r2SCAN+rVV10 gives FeZrTe2 (Pmna) a nearest-neighbour bond length d(Fe–Te) of 2.58 Å and a nearest-neighbour bond length d(Fe–Zr) of 2.75 Å.
DFT (r2SCAN) gives Hf3RhIr2Al3 (P-62m) a nearest-neighbour bond length d(Rh–Al) of 2.52 Å, a nearest-neighbour bond length d(Ir–Al) of 2.70 Å and a nearest-neighbour bond length d(Hf–Ir) of 2.77 Å.
DFT (r2SCAN) gives Sc2NiPt intermetallic (P4/mmm, tetragonal) a nearest-neighbour bond length d(Sc–Ni) of 2.76 Å and a nearest-neighbour bond length d(Sc–Pt) of 2.82 Å.
DFT (r2SCAN) predicts that Zr3Zn2In intermetallic (P4/mmm, tetragonal) has a nearest-neighbour bond length d(Zr–Zn) of 2.90 Å and a nearest-neighbour bond length d(Zr–In) of 3.13 Å.
DFT (r2SCAN) predicts that La3Cu2Sn4 intermetallic (C2/m, monoclinic) has a nearest-neighbour bond length d(Cu–Sn) of 2.63 Å, a nearest-neighbour bond length d(La–Cu) of 3.13 Å and a nearest-neighbour bond length d(La–Sn) of 3.29 Å.
DFT (r2SCAN) predicts that Ni12Ga3Sn intermetallic (P4/mmm, tetragonal) has a nearest-neighbour bond length d(Ni–Ga) of 2.49 Å, a first-neighbor distance r(Ni–Ni) of 2.49 Å and a nearest-neighbour bond length d(Ni–Sn) of 2.54 Å.
DFT (r2SCAN) predicts that Mg3Zr5 (Cmmm) has a first-neighbor distance r(Mg–Mg) of 2.93 Å and a first-neighbor distance r(Zr–Zr) of 3.07 Å.
DFT (r2SCAN) predicts that Ge2NSr6 (P2_1/c, monoclinic) has a nearest-neighbour bond length d(Sr–N) of 2.55 Å and a nearest-neighbour bond length d(Sr–Ge) of 3.17 Å.
DFT (r2SCAN) predicts that thulium rhodium germanide (TmRh4Ge2) (Pnma, orthorhombic) has a nearest-neighbour bond length d(Rh–Ge) of 2.38 Å and a nearest-neighbour bond length d(Tm–Rh) of 2.75 Å.
DFT (r2SCAN) predicts that Mg16TiAl12 (I-43m) has a first-neighbor distance r(Al–Al) of 2.63 Å, a nearest-neighbour bond length d(Mg–Al) of 2.88 Å, a first-neighbor distance r(Mg–Mg) of 3.03 Å and a nearest-neighbour bond length d(Mg–Ti) of 3.09 Å.
DFT (r2SCAN) predicts that Sr3Rh3Sn intermetallic (Cmcm, orthorhombic) has a first-neighbor distance r(Rh–Rh) of 2.62 Å, a nearest-neighbour bond length d(Rh–Sn) of 2.66 Å and a nearest-neighbour bond length d(Sr–Rh) of 3.06 Å.
DFT (r2SCAN) predicts that Ca3Pt7Zn2 (R-3m) has a nearest-neighbour bond length d(Pt–Zn) of 2.56 Å, a first-neighbor distance r(Pt–Pt) of 2.70 Å, a nearest-neighbour bond length d(Ca–Pt) of 3.13 Å and a nearest-neighbour bond length d(Ca–Zn) of 3.15 Å.